Simulation summary

HfS2 (I4_1/amd); SevenNet-l3i5 (machine-learned potential); lowest optical-branch frequency at the BZ center (negative for an imaginary mode): 50.60 1/cm